Calculations on gaseous Sn(iPr)(NMe2)3 (name: tris(dimethylamido)(isopropyl)tin) with B2GP-PLYP-D3(BJ)//ωB97X-D3(BJ) (remark: not checked against measurements) yield a vertical ionization energy of 7.24 eV, an adiabatic ionization energy of 6.90 eV, an adiabatic electron affinity of 0.01 eV and an anion vertical detachment energy of 1.13 eV.
Calculations on gaseous CHBr2 (name: dibromomethyl radical) with PBE0-D3(BJ)//ωB97X-D3(BJ) (remark: not checked against measurements) yield a vertical ionization energy of 8.37 eV, a vertical electron affinity of 0.52 eV, an adiabatic electron affinity of 1.53 eV and an anion vertical detachment energy of 2.57 eV.
Calculations on gaseous Fe(CO)3(NH3) (name: amminetricarbonyliron) with r2SCAN-D4//ωB97X-D3(BJ) (remark: not checked against measurements) yield a vertical ionization energy of 7.50 eV, a vertical electron affinity of 0.36 eV, an adiabatic electron affinity of 1.00 eV and an anion vertical detachment energy of 1.34 eV.
Calculations on gaseous PbF (name: lead monofluoride) with ωB97M-V//ωB97X-D3(BJ) (remark: not checked against measurements) yield a vertical ionization energy of 7.60 eV, an adiabatic ionization energy of 7.53 eV, a vertical electron affinity of 0.82 eV, an adiabatic electron affinity of 0.92 eV and an anion vertical detachment energy of 0.97 eV.
With PBE0-D3(BJ)//ωB97X-D3(BJ), we obtain for gaseous GeMe(vinyl) (name: methyl(vinyl)germanium) (remark: not checked against measurements) a vertical ionization energy of 8.17 eV, an adiabatic ionization energy of 7.71 eV, a vertical electron affinity of 0.66 eV, an adiabatic electron affinity of 0.83 eV and an anion vertical detachment energy of 0.91 eV.
Calculations on gaseous SiH3(NHtBu) (name: (tert-butylamino)silane) with B2GP-PLYP-D3(BJ)//ωB97X-D3(BJ) (remark: not checked against measurements) yield a vertical ionization energy of 8.79 eV and an adiabatic ionization energy of 8.31 eV.
Calculations on gaseous NHtBu (name: tert-butylaminyl radical) with r2SCAN-D4//ωB97X-D3(BJ) (remark: not checked against measurements) yield a vertical ionization energy of 9.60 eV, an adiabatic ionization energy (the cation is rearranged) of 5.04 eV, a vertical electron affinity of 0.47 eV and an anion vertical detachment energy of 0.70 eV.
With ωB97M-V//ωB97X-D3(BJ), we obtain for gaseous PdH (name: palladium monohydride) (remark: not checked against measurements) a vertical ionization energy of 8.58 eV, an adiabatic ionization energy of 8.54 eV, a vertical electron affinity of 1.00 eV, an adiabatic electron affinity of 1.01 eV and an anion vertical detachment energy of 1.00 eV.
With B2GP-PLYP-D3(BJ)//ωB97X-D3(BJ), we obtain for gaseous GeOBr2 (name: dibromooxogermanium) a vertical ionization energy of 10.63 eV.
With r2SCAN-D4//ωB97X-D3(BJ), we obtain for gaseous CF3NO (name: trifluoronitrosomethane) (remark: this method's mean absolute error is over its lab check's limit) a vertical ionization energy of 10.61 eV and an adiabatic electron affinity of 1.96 eV.
With CCSD(T)//ωB97X-D3(BJ), we obtain for gaseous GaCl(OEt) (name: chloro(ethoxo)gallium) (remark: not checked against measurements) a vertical ionization energy of 8.62 eV, an adiabatic ionization energy of 7.52 eV, a vertical electron affinity of 2.04 eV, an adiabatic electron affinity of 2.74 eV and an anion vertical detachment energy of 3.39 eV.
Calculations on gaseous As(OEt)3 (name: triethoxyarsine) with ωB97M-V//ωB97X-D3(BJ) (remark: not checked against measurements) yield a vertical ionization energy of 9.41 eV and an adiabatic ionization energy of 8.72 eV.
Calculations on gaseous Ni(CO)2(PF3) (name: dicarbonyl(trifluorophosphine)nickel) with PBE0-D3(BJ)//ωB97X-D3(BJ) (remark: not checked against measurements; the double hybrid and the other functionals disagree) yield a vertical ionization energy of 8.47 eV and an adiabatic ionization energy of 7.81 eV.
With CCSD(T)//ωB97X-D3(BJ), we obtain for gaseous ZrCl(OH) (name: chloro(hydroxo)zirconium) (remark: not checked against measurements; a ground state's spin is unsure; not a one-electron transition, so may not be a spectrum's first strong band) a vertical ionization energy of 7.03 eV.
With PBE0-D3(BJ)//ωB97X-D3(BJ), we obtain for gaseous CoBr2 (name: cobalt dibromide) (remark: not checked against measurements) a vertical ionization energy of 10.01 eV, a vertical electron affinity of 2.49 eV, an adiabatic electron affinity of 2.54 eV and an anion vertical detachment energy of 2.65 eV.
With ωB97M-V//ωB97X-D3(BJ), we obtain for gaseous GeMe3Br (name: bromotrimethylgermane) (remark: not checked against measurements) a vertical ionization energy of 9.79 eV and an adiabatic ionization energy of 9.46 eV.